the gas-phase reaction BeCl2 → BeCl + Cl was studied in PBE0-D3(BJ), where its d(Be-Cl) to the leaving ligand in the reactant equals 1.797 angstrom, its summed Wiberg-Mayer bond order to the departing ligand equals 0.52, its relaxed force constant of the bond that breaks equals 317 N/m, its Q_Bader(L), L = leaving ligand, reactant geometry equals -0.85 e and its vertical electronic dissociation energy (unrelaxed fragments) equals 535 kJ mol⁻¹.